bare TiN(100), reaction SiH3(nBu) → C4H11Si* + H* (by C-H scission, with the H going to the surface's N; SiH3(nBu) = butylsilane), 1.16 nm² cell, gas at 10 Pa by transition-state theory on optB88-vdW//r2SCAN+rVV10 (remark: r2SCAN+rVV10 missed its lab check on sticking probabilities; with estimated vibrations) -> log10 of the rate constant from the adsorbed state in s⁻¹ at 250 °C 1.1
clean W(110), reaction [C2H5O]* + Hf(NEtMe)4 → NEtMe* + [C2H5O]Hf(NEtMe)3 (Hf(NEtMe)4 = tetrakis(ethylmethylamido)hafnium) at a full inhibitor layer of ethanol (bound by EtOH → C2H5O* + ½ H2; 6.7 per nm²), less one molecule per cell,, 1.48 nm² cell, gas at 10 Pa by transition-state theory on optB88-vdW//r2SCAN+rVV10 (remark: not checked against measurements; an inhibitor lifts off the surface, over an unknown barrier; from a constrained structure, not a true saddle; the reference layer relaxed to a lower form; with estimated vibrations) -> log10 of the rate constant from the adsorbed state in s⁻¹ at 250 °C -22.1
a-Al2O3 with a surface OH coverage of 7.2 per nm², reaction O-H* + MoCl5 → O-MoCl4* + HCl at a full inhibitor layer of CF3C2H4SH (bound by CF3C2H4SH + OH* → C3H4SF3* + H2O; 2.7 per nm²), 1.11 nm² cell, gas at 10 Pa by transition-state theory on HSE06-D3(BJ)//r2SCAN+rVV10 (remark: not checked against measurements; an unconfirmed saddle; one patch of a glass that a learned potential made; other bonds change too; the slab has a lower form; with estimated vibrations) -> log10 of the rate constant from the adsorbed state in s⁻¹ at 400 °C -2.4
a-SiO2 with a surface OH coverage of 4.1 per nm², reaction O-H* + Ru(cymene)(chd) → O-Ru(chd)(cymene·H)* (Ru(cymene)(chd) = (1,3-cyclohexadiene)(p-cymene)ruthenium) at a full inhibitor layer of (dimethylamino)trimethylsilane (bound by SiMe3(NMe2) + H* → SiC3H9* + C2H7N; 2.8 per nm²), 1.45 nm² cell, gas at 10 Pa by transition-state theory on ωB97M-V//r2SCAN+rVV10 (remark: not checked against measurements; from a constrained structure, not a true saddle; includes a rearrangement of the surface; one patch of a glass that a learned potential made; the slab has a lower form; with estimated vibrations) -> log10 of the rate constant from the adsorbed state in s⁻¹ at 250 °C -34.4
a-HfO2 with a surface OH coverage of 6.7 per nm², reaction HfCl4 → HfCl3* + Cl* at a full inhibitor layer of butylphosphonic acid (bound by BuPO3H2 + OH* → PC4H10O3* + H2O; 3.3 per nm²), less one molecule per cell,, 1.19 nm² cell, gas at 10 Pa by transition-state theory on rev-vdW-DF2//r2SCAN+rVV10 (remark: not checked against measurements; an unconfirmed saddle; one patch of a glass that a learned potential made; with estimated vibrations) -> log10 of the rate constant from the adsorbed state in s⁻¹ at 250 °C 10.4
a-Si3N4 surface bearing 4.3 NH2 groups and 4.3 NH groups per nm², reaction N-H* + APTES → N-Si(OEt)2(C3H8N)* + EtOH (APTES = (3-aminopropyl)triethoxysilane), 1.16 nm² cell, gas at 10 Pa by transition-state theory on optB88-vdW//r2SCAN+rVV10 (remark: r2SCAN+rVV10 missed its lab check on sticking probabilities; a higher saddle may lie on the way; crowded by its periodic images; its edge-sharing tetrahedra may be unusually reactive; one patch of a glass that a learned potential made; the slab has a lower form; with estimated vibrations) -> log10 of the rate constant from the adsorbed state in s⁻¹ at 250 °C -1.0
clean Ru(0001), reaction AlMe3 → C3H8Al* + H* (by C-H scission; AlMe3 = trimethylaluminium) at a full inhibitor layer of butanethiol (bound by BuSH → C4H9S* + ½ H2; 5.7 per nm²), 1.57 nm² cell, gas at 10 Pa by transition-state theory on optB88-vdW//r2SCAN+rVV10 (remark: not checked against measurements; a higher saddle may lie on the way; from a constrained structure, not a true saddle; other bonds change too; the inhibitors move aside, over an unknown barrier; the top may be a constrained point on the way into the layer; with estimated vibrations) -> log10 of the rate constant from the adsorbed state in s⁻¹ at 250 °C -14.8
bare Mo(110), reaction [C2H5O]* + Mo(PhEt)2 → [C2H5O]Mo(PhEt)* + PhEt (Mo(PhEt)2 = bis(ethylbenzene)molybdenum) at a full inhibitor layer of ethanol (bound by EtOH → C2H5O* + ½ H2; 5.9 per nm²), less one molecule per cell,, 1.54 nm² cell, gas at 10 Pa by transition-state theory on optB88-vdW//r2SCAN+rVV10 (remark: not checked against measurements; from a constrained structure, not a true saddle; the reference layer relaxed to a lower form; with estimated vibrations) -> log10 of the rate constant from the adsorbed state in s⁻¹ at 250 °C -11.1
a-Si2N2O (NH2: 1.7 nm⁻², OH: 3.4 nm⁻², NH: 3.4 nm⁻²), reaction Hf(NMe2)4 → HfC8H24N4(H)* (in which the surface's O-H bond parts, with what it took from the surface in brackets; Hf(NMe2)4 = tetrakis(dimethylamido)hafnium), 1.18 nm² cell, gas at 10 Pa by transition-state theory on optB88-vdW//r2SCAN+rVV10 (remark: r2SCAN+rVV10 missed its lab check on sticking probabilities; crowded by its periodic images; from a constrained structure, not a true saddle; its edge-sharing tetrahedra may be unusually reactive; one patch of a glass that a learned potential made; the adsorbed molecule has a nearly broken bond; the slab has a lower form; with estimated vibrations) -> log10 of the rate constant from the adsorbed state in s⁻¹ at 250 °C 11.0
clean Cu(111), reaction SiH3(NiPr2) → C6H16NSi* + H* (by C-H scission; SiH3(NiPr2) = (diisopropylamino)silane) at a full inhibitor layer of butanethiol (bound by BuSH → C4H9S* + ½ H2; 6.1 per nm²), less one molecule per cell,, 1.48 nm² cell, gas at 10 Pa by transition-state theory on optB88-vdW//r2SCAN+rVV10 (remark: not checked against measurements; with estimated vibrations) -> log10 of the rate constant from the adsorbed state in s⁻¹ at 250 °C -15.2
a-Ta2O5 with a surface OH coverage of 4.7 per nm², reaction O-[C3H9Si]* + MoO2Cl2 → O-MoOCl2(O[C3H9Si])* at a full inhibitor layer of (dimethylamino)trimethylsilane (bound by SiMe3(NMe2) + H* → SiC3H9* + C2H7N; 3.9 per nm²), less one molecule per cell,, 1.27 nm² cell, gas at 10 Pa by transition-state theory on rev-vdW-DF2//r2SCAN+rVV10 (remark: not checked against measurements; one patch of a glass that a learned potential made; the slab has a lower form; with estimated vibrations) -> log10 of the rate constant from the adsorbed state in s⁻¹ at 400 °C -1.5
amorphous TiO2 with 4.1 OH per nm², reaction O-H* + Ru(tmm)(CO)3 → O-Ru(CO)3(tmm·H)* (Ru(tmm)(CO)3 = tricarbonyl(trimethylenemethane)ruthenium) at a full inhibitor layer of butanethiol (bound by BuSH + OH* → C4H9S* + H2O; 2.7 per nm²), 1.46 nm² cell, gas at 10 Pa by transition-state theory on rev-vdW-DF2//r2SCAN+rVV10 (remark: not checked against measurements; a higher saddle may lie on the way; a surface atom is drawn up, over an unknown barrier; an unconfirmed saddle; one patch of a glass that a learned potential made; with estimated vibrations) -> log10 of the rate constant from the adsorbed state in s⁻¹ at 250 °C -2.6